1. HfVSb (I4/mmm), -0.5% biaxial strain in the (110) plane: revTPSS DOS near E_F (about ±0.2 eV) 0.540 states/eV per atom
2. Hf₂SnS₅Te (P3m1): DFT (LDA) DOS near E_F (about ±0.2 eV) 0.142 states/eV per atom
3. La4Au3Ag (Pmm2): DFT-r2SCAN DOS near E_F (about ±0.2 eV) 0.716 states/eV per atom, polycrystalline shear modulus in the Voigt-Reuss-Hill approximation 13.72 GPa, Young's modulus E in the Hill approximation 38.48 GPa, isotropic Poisson ratio (VRH) 0.402, polycrystalline longitudinal sound velocity 2.998 km/s, S-wave velocity of the polycrystalline material 1.214 km/s
4. Y2Al3Si2 (C2/m), -2.4% biaxial strain in the (100) plane: mBEEF DOS near E_F (about ±0.2 eV) 0.270 states/eV per atom